Calculated properties

At the LDA level, GaAlP2 [P3m1, no. 156] shows a direction-averaged hole mass mh (harmonic mean) of 0.306 mₑ.

According to r2SCAN, Cu2ScAlO4 [C2/m, no. 12] (cell parameters taken from Cu2InAlO4) (remark: doubtful) has a direction-averaged hole mass mh (harmonic mean) of 5.273 mₑ.

According to rev-vdW-DF2, WMo3Te8 [Imm2, no. 44] (uniaxial strain ε = -0.5% along [100]) (remark: doubtful) has a direction-averaged hole mass mh (harmonic mean) of 1.533 mₑ.

At the vdW-DF-C09 level, cubic WO3 (uniaxial strain ε = -3% along [110]) (remark: doubtful) shows a direction-averaged hole mass mh (harmonic mean) of 1.630 mₑ.

At the PBE+D3 level, Mg3Zn5S4Se4 [Pm, no. 6] (uniaxial ε_[010] = +1.5%, ε⊥ = 0) shows a direction-averaged hole mass mh (harmonic mean) of 0.391 mₑ.

According to PBE, BaI2 [Pnma, no. 62] (remark: doubtful) has a direction-averaged hole mass mh (harmonic mean) of 0.726 mₑ.

According to PBEsol, Si2As3PO14 [P1, no. 1] (ε_biax = +1% in the (001) plane) has a direction-averaged hole mass mh (harmonic mean) of 2.310 mₑ, a ΔE vs. the undeformed cell of 1.687 meV/atom and a mean in-plane stress σ∥ (positive = tensile) of 2.927 GPa.

At the WC level, alpha-LiGaO2 [R-3m] (+2.4% uniaxial strain along [11-20], other dimensions held) shows a direction-averaged hole mass mh (harmonic mean) of 1.576 mₑ.

According to PBE, Ag2CO3 [C2/m] has a direction-averaged hole mass mh (harmonic mean) of 1.383 mₑ.

According to LAK, In2AlP2As [P3m1] has a direction-averaged hole mass mh (harmonic mean) of 0.256 mₑ.

At the GFN1-xTB (tight binding) level, SnSi5C6 [P3m1, no. 156] (uniaxial ε_[11-20] = +3%, ε⊥ = 0) shows a direction-averaged hole mass mh (harmonic mean) of 1.159 mₑ, a ΔE vs. the undeformed cell of 12.31 meV/atom and a uniaxial stress (tension positive) of 11.05 GPa.

At the vdW-DF-cx level, 2H-MoTe2 (uniaxial strain ε = +3.6% along [1-100]) shows a direction-averaged hole mass mh (harmonic mean) of 1.145 mₑ, a ΔE vs. the undeformed cell of 12.12 meV/atom and a uniaxial stress (tension positive) of 4.171 GPa.

At the PBEsol level, Lu4Ag2LiCuS8 [Cm] (-0.75% biaxial strain in the (001) plane) shows a direction-averaged hole mass mh (harmonic mean) of 0.521 mₑ, a ΔE vs. the undeformed cell of 0.992 meV/atom and a mean in-plane stress σ∥ (positive = tensile) of -0.978 GPa.

At the LDA level, MgPbAl4O8 [F-43m, no. 216] (cell parameters taken from MgCdAl4O8) (remark: doubtful) shows a direction-averaged hole mass mh (harmonic mean) of 1.861 mₑ.

At the PBEsol level, Ge3Si3N8 [P-6, no. 174] (remark: doubtful) shows a direction-averaged hole mass mh (harmonic mean) of 4.785 mₑ.

At the r2SCAN level, PbTi2SnO6 [Fm-3m, no. 225] shows a direction-averaged hole mass mh (harmonic mean) of 0.414 mₑ.